Pt (space group Fm-3m); r2SCAN; DOS within ~0.2 eV of E$_F$ 1.754 states/eV per atom; average Fermi velocity 4.270 10⁵ m/s; arithmetic mean of the Voigt and Reuss shear moduli 53.22 GPa; Hill Young's modulus E$_H$ 149.9 GPa; second-order elastic constant C$_{11}$ 331.4 GPa; second-order elastic constant C$_{12}$ 243.4 GPa [expt.: shear modulus = 64.1 GPa, Young's modulus = 168 GPa (fcc), C11 = 346.7 GPa (fcc, 298 K), C12 = 251 GPa (fcc)]
Ni$_4$MnCo$_2$Pd (space group P$\bar{4}$m2, no. 115); PET-OMat-S (machine-learned potential); second-order elastic constant C$_{44}$ 116.8 GPa; ν$_{VRH}$ 0.280; polycrystalline longitudinal elastic wave velocity v$_l$ 5.353 km/s; polycrystalline transverse sound velocity 2.961 km/s; Debye temperature derived from elastic moduli 433.8 K